Computed values

With rev-vdW-DF2, we obtain for the reaction SiHOC(CH₃)(CHC(CH₃)(O))* ⟶ acac* + SiH* on a ScSi(010) slab terminated by Sc and Si (cell axes ordered c < a < b) (acac: acetylacetonate) (remark: not checked against measurements) a reaction energy (each species adsorbed separately) of -0.63 eV.
With RPBE//r²SCAN+rVV10, we obtain for the reaction N-H* + Ni(acac)2 → N-Ni(acac)* + Hacac (first ligand exchange) on β-Si₃N₄ (0001) surface with NH₂ and NH densities of 6.0 and 6.0 nm⁻², respectively (1.50 nm² surface cell) (remark: r2SCAN+rVV10 missed its lab check on barriers; a spin crossing wasn't calculated) an activation barrier (from the adsorbed state) of 1.63 eV, a transition-state energy (relative to the separated reactants) of 2.41 eV and a reverse barrier (from the adsorbed products) of 0.46 eV.
Calculations on an O atom (in OH; bonded to H, and to 3 Zn of the surface) of reacted HCOOH (split into OH (on Zn) and CHO (on O and Zn)) on hydroxylated wurtzite ZnO(0001) (5.6 bridging OH/nm²) (θ = 0.92 nm⁻²) with PBEsol ΔSCF on r²SCAN+rVV10 geometries (remark: not checked against measurements; the slab has an unscreened polarization field; other products may be lower) yield a core-level O 1s binding-energy shift (relative to O bonded to H and C in gaseous HCOOH) of -6.16 eV.
Calculations on inward diffusion of C at the Al-terminated γ-TiAl(110) surface (indices of the four-atom cell, 1.5 C atoms/nm², from its most stable site on the surface to that up to 2.15 Å deep) with rev-vdW-DF2 (remark: not checked against measurements) yield an overall barrier (without zero-point energy) of 1.26 eV, a zero-point correction to the barrier of -0.03 eV and a rate prefactor (300 °C) of 8.7e+12 s⁻¹.
Calculations on the solute Sn on the (110) surface of W in Im-3m (unreconstructed, with the step along [1-11], on the vicinal (5 4 -1) surface with terraces 11.6 Å wide, one Sn per 8.2 Å of step, with Sn in place of a top-layer W atom in the terrace's middle) with PBEsol yield a height above the unrelaxed terrace of 0.55 Å and a shortest Sn-W distance of 2.84 Å.
Calculations on a C atom (bonded to H and 3 F) of intact adsorbed CHF3 on amorphous HfO₂ surface with F at an areal density of 6.7 atoms/nm² (θ = 0.84 nm⁻²) with PBEsol ΔSCF on r²SCAN+rVV10 geometries (remark: its lab check passed, but had no case like this; one small patch, and a learned potential made the glass; the surface is metastable, as it has a lower form; less sure, as electrons probably drifted into a level that the hole pulls down) yield a core-level C 1s binding energy (from the vacuum level of the adsorbate-free surface, calibrated to one measured line) of 298.19 eV.
Calculations on a Ga–As defect pair (Gaᵢ–As_N) in GaN (minimum-energy configuration at every charge state) with HSE06 (remark: not checked against measurements) yield a relaxation volume (charge +1, Fermi level at the valence band top) of 37.9 Å³, a relaxation volume (charge +1, Fermi level at the conduction band bottom) of 44.0 Å³, a slope of the formation energy with tensile biaxial strain in the (001) plane (charge +1, Fermi level at the valence band top) of -776 meV/%, a slope of the formation energy with tensile strain under uniaxial stress along [100] (charge +1, Fermi level at the valence band top, minimum over orientations) of -309 meV/% and a slope of the formation energy with tensile strain under uniaxial stress along [100] (charge +1, Fermi level at the valence band top, maximum over orientations) of -173 meV/%.
With HSE06, we obtain for a Si–N defect pair (SiLa–NO) in hexagonal La₂O₃ (q = -1, S = 1/2, 4-fold coordinated O site with a mean La–O distance of 2.39 Å, approximate C1 symmetry) (remark: this charge is never the stable one; the cell is far too small for this state) a net spin on all the La atoms of 0.54 electrons, a net spin on all the N atoms of 0.00 electrons, a net spin on all the O atoms of 0.45 electrons and a net spin on all the Si atoms of 0.00 electrons.
Calculations on a single manganese adatom at a close-packed step of Ta(110) with PBEsol (remark: functionals disagree on its spin) yield an energy at the step's foot relative to the terrace of -0.743 eV.
Calculations on a Cr–Zn defect pair (Crᵢ–Zn_Si) in Si (charge -1, spin 5/2, about C3v symmetry, nucleus: Si with 4 Si at 2.36 Å, 4.53 Å from the atom with the most spin, mean of 3 alike) with DD-PBE0 on HSE06 geometries (remark: the isotropic part lacks core polarization) yield an isotropic ²⁹Si hyperfine coupling a of -4.53 MHz and an axial ²⁹Si hyperfine coupling b (A∥ = a + 2b) of -0.14 MHz.
Calculations on a C–Al defect pair (CO–AlZr) in ordered Hf₀.₅Zr₀.₅O₂ in Pc (polar orthorhombic phase, Hf and Zr in alternate (001) planes, charge +3, at a 3-fold site of O, C1 symmetry, local vibrational mode: the 3rd highest of 3) with RPBE at r²SCAN's lattice (remark: its lab check passed, but had no case like this; may lie within the host's longitudinal optical band) yield a harmonic wavenumber of 789 cm-1.
Calculations on thermal atomic layer deposition of Ru on Ru(10-11) from Ru(dmbd)(CO)₃ and HCOOH, with the metal precursor dosed first (doses: 10 Pa for 2 s then 100 Pa for 10 s, with 5 s purges, dmbd: 2,3-dimethylbutadiene) with a mean-field microkinetic model on rev-vdW-DF2 (worse than guessing on published processes) (remark: this model missed its lab check; the precursor already loosens a ligand as it lands; the model has no sink for the precursor's carbon, so any that stays limits growth; no growth of Ru, with solid C favoured; that may be false, as this functional puts deposition too far uphill) yield a net Ru growth per cycle (100 °C) of 0.00 atoms/nm² and a net Ru growth per cycle (200 °C) of 0.00 atoms/nm².
With r2SCAN, we obtain for an In atom (bonded to 6 O; 3.83 Å from the defect) at an O vacancy (charge 0; the missing O was bonded to 4 In; nearest metals In at 1.9 Å, In at 1.9 Å, In at 2.3 Å, In at 2.4 Å and In at 3.8 Å) in a-In-Zn-O (cation ratio In:Zn = 5:1) (remark: such values missed their lab check, which had only other elements; a learned potential made the glass; it may ionize in a larger cell) a quadrupole coupling C_Q of ¹¹⁵In of 89 MHz and a field-gradient asymmetry η of 0.83.
Calculations on the gas-phase formation of GeCl₃NHC(CH₃)₃ and HCl from GeCl₄ and (CH₃)₃CNH₂ by protonolysis with transition-state theory with Eckart tunneling on ωB97M-V//ωB97X-D3(BJ) (remark: this method missed its lab check on rates) yield a log10 of the reaction probability per collision (100 °C, high-pressure limit) of -11.8, a log10 of the reaction probability per collision (200 °C, high-pressure limit) of -10.6, a log10 of the reaction probability per collision (300 °C, high-pressure limit) of -9.8 and a log10 of the reaction probability per collision (400 °C, high-pressure limit) of -9.2.
Calculations on the gas-phase protonolysis TS for Mo(CH₂CHCH₂)₄ + HCl → Mo(CH₂CHCH₂)₃Cl + CH₃CHCH₂ (reaction step 2 of 2 on the singlet potential energy surface) with ωB97X-D3(BJ) yield a H-C distance (bond that the reaction forms) of 1.10 Å and a H-C Mayer bond order (bond that the reaction forms) of 0.92.
Calculations on NaCl-type AlN with 8.33% Mg and 8.33% Sn substitution on the cation sublattice (fully relaxed, single Al₄₀Mg₄Sn₄N₄₈ SQS) with r²SCAN+rVV10 yield an effective coordination number of Al of 5.9, a mean bond length of Al of 2.037 Å, an effective coordination number of Sn of 6.0, a mean bond length of Sn of 2.117 Å, an effective coordination number of Mg of 5.9 and a mean bond length of Mg of 2.128 Å.
Calculations on a Sc–As defect pair (ScSi–AsSi) in 4H-SiC (minimum-energy configuration at every charge state) with r2SCAN (remark: not checked against measurements) yield a lowest principal value of the elastic dipole (positive if it expands the crystal) (charge 0) of 12.3 eV, a middle principal value of the elastic dipole (positive if it expands the crystal) (charge 0) of 18.8 eV and a highest principal value of the elastic dipole (positive if it expands the crystal) (charge 0) of 18.8 eV.
Calculations on Ni in place of one Mo atom 4.6 Å below the Mo(100) surface with RPBE on rescaled rev-vdW-DF2 geometries (remark: the same calculation in rev-vdW-DF2 missed its lab check on pure metals; run without spin, though it may be magnetic) yield a substitution energy (Ni taken from ferromagnetic solid Ni, Mo returned to solid Mo) of 0.87 eV.
Calculations on a Si atom (bonded to 3 Si at 2.41 to 2.52 Å; 1.8 Å from the defect's centre; 8.4 Å into the Si from the interface) at a Si vacancy (charge -1; spin moment 1 μB; 7.6 Å into the Si from the interface) in a stack of SiO2 on Si(001) under 1.5% biaxial tension with PBEsol ΔSCF on HSE06 geometries (remark: atoms' shifts narrowly missed their lab check; one small model of the interface; the frozen core made Si's shifts 12% too large in test molecules) yield an initial-state part of the Si 2p shift (relative to the mean line inside the Si without the defect) of 0.40 eV and a final-state (screening) part of the Si 2p shift (relative to the mean line inside the Si without the defect) of -0.33 eV.
With PBEsol, we obtain for the band of the Si-H stretch of SiH bonded to three Si (one mode per cell) at the reacting site before the step Cl* + H* → HCl(g) (at the two atoms of one dimer (Si-Cl and Si-H)) on otherwise clean Si0.75Ge0.25(001)-2×1 (cell area 2.4 nm²) (remark: not checked against measurements) an infrared intensity (per cell, field normal to the surface) of 9.0 km/mol.
With r²SCAN on r²SCAN+rVV10 geometries, we obtain for one HF molecule in amorphous GeO2 (at one cell's bottleneck, in a ring of 9 Ge and 9 O atoms, centred 2.08 Å from the nearest atom of the undisturbed glass, closest contact H to O 2.19 Å) (remark: not checked against measurements; a learned potential made the glass) a barrier to permeation (highest point of the easiest path through the glass, relative to the free gas) of -0.04 eV and a barrier to diffusion (highest point of the easiest path through the glass, relative to the lowest site) of 0.60 eV.
Calculations on the band of the antisymmetric Si-C stretch of CH3 bonded to Si (mixed with the rock of CH3 bonded to Si; 2 modes per cell) at the reacting site after the step O-H* + SiMe3(NMe2) → O-SiMe3* + HNMe2 on Si₀.₅Ge₀.₅(100) surface with OH on the dimer Si and H on the dimer Ge, in a zigzag pattern along each row (cell area 1.2 nm²) with r²SCAN+rVV10 (remark: not checked against measurements; one random arrangement of the alloy; the product may have lower forms) yield an infrared intensity (per cell, field normal to the surface) of 0.4 km/mol.
Calculations on a free-standing (101) slab of tetragonal (P42/nmc) Hf₀.₅Zr₀.₅O₂ with 6 cation layers (3.6 × 3.6 × 5.2 Å indexing cell, Hf and Zr planes alternating, bare, 2 Hf replaced by Ga with 1 O vacancy per 45 Å², dopants in the central layers) with PBEsol on r²SCAN+rVV10 geometries (remark: not checked against measurements; the doped film is only metastable) yield a solution energy (taking up β-Ga2O3 and giving off monoclinic HfO2) of 0.745 eV per Ga and a magnitude of the change on doping in the vacuum-level step of 0.06 eV.
Calculations on gaseous PdH(hfac) (name: (hexafluoroacetylacetonato)hydridopalladium) with ωB97M-V without VV10//ωB97X-D3(BJ) yield a dipole moment of 2.10 D.